Computed values

- amorphous Si3N4 with 4.3 NH2 and 4.3 NH per nm², WF6 adsorbed on a full inhibitor layer of acetic acid (bound by AcOH + NH2* → C2H3O2* + NH3; 4.3 per nm²), 1.16 nm² cell: rev-vdW-DF2//r2SCAN+rVV10 (remark: not checked against measurements; one patch of a glass that a learned potential made; the slab has a lower form) molecular adsorption energy (negative if bound) -0.37 eV
- bare W(110), MoO2Cl2 adsorbed on a full inhibitor layer of 3-hexyne (bound by hexyne → C6H9* + ½ H2; 3.4 per nm²), less one molecule per cell,, 1.48 nm² cell: optB88-vdW//r2SCAN+rVV10 (remark: not checked against measurements) molecular adsorption energy (negative if bound) -4.31 eV
- a-SiO2 with an OH site density of 4.1 sites/nm², H2O adsorbed on a full inhibitor layer of pivalic acid (bound by tBuCOOH + OH* → C5H9O2* + H2O; 2.8 per nm²), in-plane cell area 1.45 nm²: optB88-vdW//r2SCAN+rVV10 (remark: r2SCAN+rVV10 missed its lab check on layers' densities and losses; one patch of a glass that a learned potential made; the slab has a lower form) molecular adsorption energy (negative if bound) -0.56 eV
- clean (0001) surface of ruthenium, bis(acetylacetonato)dicarbonylruthenium adsorbed on a full inhibitor layer of (dimethylamino)trimethylsilane (bound by SiMe3(NMe2) → SiC5H14N* + ½ H2; 1.9 per nm²), less one molecule per cell,, in-plane cell area 1.57 nm²: r2SCAN+rVV10 (remark: not checked against measurements) molecular adsorption energy (negative if bound) -2.77 eV
- a-Al2O3 with an OH site density of 7.2 sites/nm², bis(tert-butylimido)bis(dimethylamido)molybdenum adsorbed on a full inhibitor layer of butylphosphonic acid (bound by BuPO3H2 + OH* → PC4H10O3* + H2O; 5.4 per nm²), in-plane cell area 1.11 nm²: HSE06-D3(BJ)//r2SCAN+rVV10 (remark: not checked against measurements; crowded by its periodic images; one patch of a glass that a learned potential made; the reference layer relaxed to a lower form; the slab has a lower form) molecular adsorption energy (negative if bound) -0.80 eV